At the optPBE-vdW level, Co<sub>2</sub>NiRhRu<sub>2</sub> in Pmm2 (remark: doubtful: it includes the strain energy of another functional's geometry) shows a mixing energy relative to RuCoNi and RuCoRh in the Pmm2 structure of 5.606 meV atom⁻¹.